Simulation summary

Within EAM (force field), the (11-20) surface of Co4PtNi [P6/mmm] (8.0 Å film) is found to have a surface energy of 2.12 J m-2.

Within HISS+SOC, In₂IrRh [Fm3̄m] is found to have a computed band-gap energy of 0.00 eV.